Computed values

compound & symmetry & case & method & result \\
\hline
MgHf₄Zr₅ & P4/mmm, No. 123 & - & DFT-r2SCAN & atomic volume 22.9 Å^3/atom \\
In₃NSb₂ (100) & I4̄m2, No. 119 & 6.3 Å thick layer & HISS+SOC & IP 4.66 eV \\